Calculated properties

Q: What does DFT-HSE06 give for a (1 0 0)-oriented MnSe4SiTl2 surface (I-42m) (11.9 Å thick) (remark: not the ground state)?
A: The ionization energy is 6.03 eV.

Q: What does DFT-r2SCAN give for the (001) surface of GdVO4 (I41/a) (11.3 Å film)?
A: The ionization energy is 7.43 eV.